Computed values

[PBEsol ΔSCF on r²SCAN+rVV10 geometries] α-cristobalite SiO2(101) with 4.9 single silanols per nm², surface O atom (bonded to Si, and to B of the adsorbate; 0.3 Å below the adsorbate-free surface's top heavy atom) beside the adsorbed product of the step B-O-H* + HfCl4 → B-O-HfCl3* + HCl (earlier: BCl3 binds at O-H and loses Cl as HCl, then H2O replaces the grafted group's Cl with OH, releasing HCl (twice)), coverage 0.61 per nm² (remark: its lab check passed, but had no case like this; the product may have lower forms): O 1s core-level binding energy (CLBE, from the surface's pre-adsorption vacuum level, aligned to one measured peak) = 538.40 eV, oxygen 1s core-electron binding energy shift (ΔCEBE) from the same level in the substrate = 0.46 eV
[r²SCAN] rock-salt tin monoarsenide [Fm-3m]: unit-cell parameter a = 5.750 Å; vs experimental value: a = 5.725 Å (rock salt)